DFT results

| compound | space group | case | functional | remark | result |
|---|---|---|---|---|---|
| Na substituting for W in free-standing monolayer 2H-WS₂ | - | - | r²SCAN+rVV10 | such values missed their lab check | transition level above valence band (-1/-2) 2.10 eV; transition level below conduction band (-1/-2) -0.13 eV; transition level relative to the vacuum level (-1/-2) -3.85 eV |
| cubic osmium monosilicide (OsSi) | Pm3̄m | Osᵢ defect | LAK + defect scattering theory | not checked against measurements; a host atom left its site as it relaxed; spin-orbit coupling would change it | residual resistivity in the dilute limit 43.3 μΩ cm per at.% |
| N guest atom in an interstitial hole of the asymmetric 70° (10 6̄ 4̄ 1)/(8 6̄ 2̄ 9̄) grain boundary of A3 (hcp) Ru | - | site ranked 1 of 130 by stability with a machine-learned interatomic potential (1 = most stable), 0.99 solute atoms/nm² | DFT (PBEsol) | not checked against measurements | segregation energy from its most stable site in bulk Ru (negative if bound) -2.20 eV |
| the aqueous reaction HF + Ge(OH)2(GeH3)2 → GeH4 + GeF(OH)2(GeH3) | - | undissociated molecules at 1 mol/L in pure water, no explicit solvent | PBE0-D3(BJ)/SMD//B3LYP-D4 | checked against only a few measurements; the continuum hydrates HF too weakly | Gibbs energy of reaction at 25 °C -43.6 kJ/mol |
| bare C54-phase TiSi₂(001) | - | C atom (in C8H21N2Si; bonded to N and 3 C; one of 2 alike) of reacted SiH2(NHtBu)2 (split into C8H21N2Si (on Si and Ti) and H (on Si)), adsorbed at an areal density of 0.64/nm² | PBEsol ΔSCF on r²SCAN+rVV10 geometries | not checked against measurements; the thin slab distorts; the surface is metastable, as it has a lower form; other products may be lower; the hole is probably overscreened in this small cell | core-level C 1s binding-energy shift (relative to C bonded to N and 3 C in gaseous SiH2(NHtBu)2, after adding the adsorbate-free surface's work function) -0.80 eV |
| 4H-SiC (P63mc) doped with arsenic to 1.3×10²¹ cm⁻³ (2.78% of the carbon sites) | - | periodic supercell, dopant charge state q = 0, h site next to 4 Si, undoped r2SCAN cell parameters, site point group 3m, SOC not included | HSE06 on r²SCAN geometries | this method missed its lab check; another form is close in energy, and other methods may prefer it | optical effective mass (undoped host with as many electrons in rigid bands) 0.433 m_e; unscreened plasma energy (undoped host with as many electrons in rigid bands) 2.07 eV |
| gas-phase reaction MoO2Br2 + Si(OH)(OSiH3)3 → MoO(OSi(OSiH3)3)(OH)Br2 | - | second reactant: a molecular model of a lone silanol; surface modeled: silica | PW6B95-D3(BJ)//ωB97X-D3(BJ) | not checked against measurements | reaction enthalpy at 298 K -39.1 kJ/mol |
| aqueous reaction in which F⁻ breaks the Ge-Ge bond of the Ge model cluster GeH₂F-GeH₃ | - | 1 M etchant, +3 explicit H2O, direct reaction, no adduct formed | LC-ωPBE-D3(BJ)/SMD//B3LYP-D4 | this method missed its lab check; ωB97M-V's barriers for Ge and SiGe are far above those from measured etch rates | Gibbs energy barrier at 25 °C (largest rise from the reactants or any minimum reached first) 145.5 kJ/mol; log10 of the Eyring rate per bond in s⁻¹ (25 °C, 1 mol/L of etchant) -12.7 |
| an O vacancy in amorphous InGaZnO4 (cooled at 270 K/ps) | - | 168-atom sample no. 5 | HISS | a learned potential made the glass; not checked against measurements; the highest saddle's energy is only estimated; corrected for the glass's own relaxation; a lower path may be missing | long-range migration barrier from the deepest site (charge +2) 0.91 eV |
| uncovered (111) face of copper | - | N atom (bonded to 2 C and Si) of intact adsorbed SiH3(NiPr2), adsorbed at an areal density of 1.14/nm² | r²SCAN on r²SCAN+rVV10 geometries | at best metastable, as a reacted form is lower | Bader charge of N (ground state) -1.51 e; Bader charge of N (with the core hole, counting its charge) -1.32 e; adsorbate's gain of Bader electrons with the core hole (which overstates the charge transfer) 0.59 |
| reactant complex for gas-phase abstraction from MoOF₄ by SiH₃ to give MoOF₃ and SiH₃F | - | doublet state | ωB97M-V//ωB97X-D3(BJ) | not checked against measurements | enthalpy at 298 K relative to the separated reactants -10.4 kJ/mol |
| I substituting for one W atom at a depth of 4.4 Å in W(110) | - | - | BEEF-vdW on rescaled rev-vdW-DF2 geometries | the same calculation in rev-vdW-DF2 missed its lab check on pure metals | substitution energy (I taken from gaseous HI minus ½ H2, W returned to solid W) 5.01 eV |
| NiI2 adsorbed on Ni/Si-terminated NiSi(111) | - | - | RPBE//rev-vdW-DF2 | the same calculation in rev-vdW-DF2 missed its lab check on binding energies; some starts fell apart, so it may be short-lived | harmonic free energy of adsorption at 10 Pa (200 °C) -1.58 eV; harmonic free energy of adsorption at 10 Pa (300 °C) -1.31 eV; harmonic free energy of adsorption at 10 Pa (400 °C) -1.04 eV |
| surface-fluorinated α-Al₂O₃(0001), 10.2 F nm⁻² | - | reaction Al(NH3)* + 3 F* → Al vacancy + AlF3(NH3)(g) at a top Al atom (originally bonded to 3 F and 3 O), with surface reconstruction, 1.37 nm² surface cell | ωB97M-V//r²SCAN+rVV10 | not checked against measurements; a state may be metastable; the starting site has a lower form; the surface has many rebuilt forms, and lower ones may exist | desorption energy of the etch product 5.02 eV |
| B3 aluminum arsenide | - | F hopping between interstitial positions, path: the lowest for long-range travel, charge -1 | DFT (PBEsol) | not checked against measurements | lowest principal value of the saddle's elastic dipole less the ground state's orientation average (positive if it expands the crystal) -3.4 eV; middle principal value of the saddle's elastic dipole less the ground state's orientation average (positive if it expands the crystal) -3.0 eV; highest principal value of the saddle's elastic dipole less the ground state's orientation average (positive if it expands the crystal) 8.2 eV |
| gas-phase dissociative ionization e⁻ + GaH(OMe)2 → Ga(OMe)2⁺ + H + 2 e⁻ | - | - | r²SCAN-D4//ωB97X-D3(BJ) | not checked against measurements | thermochemical threshold energy at 0 K 10.75 eV |
| gaseous SiI4 | - | name: silicon tetraiodide | ωB97M-V//ωB97X-D3(BJ) | not checked against measurements | adiabatic ionization energy (the cation is rearranged) 9.16 eV; vertical electron affinity 0.89 eV; adiabatic electron affinity 1.79 eV; anion vertical detachment energy 2.74 eV |
| the gas-phase dissociative ionization e⁻ + Mg(OH)(OtBu) → Mg(OtBu) + OH⁺ + 2 e⁻ | - | - | ωB97M-V//ωB97X-D3(BJ) | not checked against measurements | thermochemical threshold energy at 0 K 17.66 eV |
| amorphous InGaZnO_x (In/Ga/Zn molar ratio 4/2/3) | - | In atom (bonded to 5 O at 2.08 to 2.22 Å), quenched, defect-free, sample ID 1 | HSE06 on r²SCAN geometries | such values missed their lab check, which had only other elements; a learned potential made the glass; the sign means little, as η is near 1 | quadrupole coupling C_Q of ¹¹⁵In 159 MHz |
| a shorted capacitor of polar (Pca21) Hf0.5Zr0.5O2 (001) between W(110) electrodes | - | 8 cation planes thick, ordered alloy, bcc W strained to fit the film, abrupt single-domain model, polarization counted from cubic fluorite, with 1/2 F added for each outermost cation at its top interface | r²SCAN+rVV10 | not checked against measurements; such voltages were far off in lab checks, mostly with the wrong sign | built-in voltage (top electron barrier minus bottom, at zero displacement field) -0.08 V |
| ZnCl₂ + BH₃ → ZnHCl + BH₂Cl (gas-phase ligand exchange) | - | - | r²SCAN-D4//ωB97X-D3(BJ) | not checked against measurements | reaction enthalpy at 298 K 6.0 kJ/mol |
| single Cu adatom on Ta(110) with Ag in a quarter of its top layer | - | - | r²SCAN+rVV10 | the added element's arrangement is assumed | distance to the nearest Ta atom (at its lowest site) 2.57 Å; height above the clean surface's outermost atom (at its lowest site) 1.81 Å; Bader charge (at its lowest site) -0.45 e; magnitude of its Hirshfeld spin moment (at its lowest site) 0.00 μB |
| BeSe | F-43m | twin lamella three spacings thick on (111), both faces together | LDA on r²SCAN geometries | not checked against measurements | fault energy 22.5 mJ/m² |
| amorphous Si₃N₄ film surface with NH₂ and NH site densities of 4.3 and 4.3 nm⁻², respectively | - | reaction [C2H4S2]H* + HfCl4 → [C2H4S2]HfCl3* + HCl at a full inhibitor layer of 1,2-ethanedithiol (bound by ethanedithiol + NH2* → C2H5S2* + NH3; 3.4 per nm²), supercell area of 1.16 nm² | r²SCAN+rVV10 | not checked against measurements; its edge-sharing tetrahedra may be unusually reactive; one patch of a glass that a learned potential made; the reference layer relaxed to a lower form; the slab has a lower form | transition-state energy (relative to the separated reactants) -0.12 eV; activation barrier (from the adsorbed state) 1.13 eV; reaction energy (from the separated reactants to the adsorbed products) -0.15 eV; reaction energy (from the separated reactants to the separated products) 0.06 eV |
| a-HfO₂ slab with 6.7 surface OH per nm² | - | HfCl4 adsorbed on a full inhibitor layer of methanesulfonic acid (bound by MeSO3H + OH* → CH3SO3* + H2O; 4.2 per nm²), less one molecule per cell,, supercell area of 1.19 nm² | r²SCAN+rVV10 | not checked against measurements; includes a rearrangement of the surface; one patch of a glass that a learned potential made; the reference layer relaxed to a lower form | molecular adsorption energy (negative if bound) -1.25 eV |
| 3C-SiC | F-43m | Cd on C's site, charge +4 | HSE06 hybrid DFT | from a small supercell, whose images affect the defect strongly | distance from Cd to Si (the 4 nearest Si) 2.40 Å |
| scission of a ring bond in cyclo[CCCHCHCH]*, yielding CHCHCHCC*, on Mo(111) | - | - | rev-vdW-DF2 | not checked against measurements | reaction energy (each species adsorbed separately) -0.28 eV |
| gas-phase dissociation GeMe2Et⁺ → GeMe2 + C2H5⁺ | - | - | ωB97M-V//ωB97X-D3(BJ) | not checked against measurements; a structure keeps a stray imaginary mode | dissociation energy at 0 K 3.67 eV |
| HfSi | Pnma | (201) surface, outer planes as cut: HfSi/Si/Si/HfSi at depths of 0.0/0.6/0.9/1.6 Å, axes: 6.9 × 3.8 × 5.2 Å | optB88-vdW//rev-vdW-DF2 | not checked against measurements | work function 4.23 eV |
| amorphous In-Ga-Zn oxide (In:Ga:Zn = 3:1:2) | - | O atom (neighbours Zn at 1.90 Å (which has 4 O), In at 2.11 Å (4 O), In at 2.17 Å (6 O), In at 2.29 Å (5 O); 2.57 Å from the defect) at an O vacancy holding two H (charge 0; as two H on metals; the missing O was bonded to 2 In and 1 Ga; nearest metals Ga at 1.8 Å, In at 2.1 Å, In at 2.4 Å, Ga at 3.4 Å and Zn at 3.5 Å) | LAK ΔSCF on r²SCAN geometries | not checked against measurements; a learned potential made the glass | core-level O 1s binding-energy shift (relative to its element's mean in the defect-free film) -0.23 eV |
| zinc-blende SiGe | F-43m | B on Ge's site, an ordered alloy, charge -1, Td symmetry, local vibrational mode: the 2nd highest of 2, 3-fold degenerate, in a phonon gap | PBEsol at r²SCAN's lattice | its lab check passed, but had no case like this | harmonic wavenumber (64-site cell, one k-point) 281 cm-1 |
| gaseous Me-amd⁺ | - | singlet, rearranged, cation of: the neutral radical of the N,N'-dimethylacetamidinato ligand | PBE0-D3(BJ)//ωB97X-D3(BJ) | - | electronic energy of the triplet relative to the singlet 0.30 eV |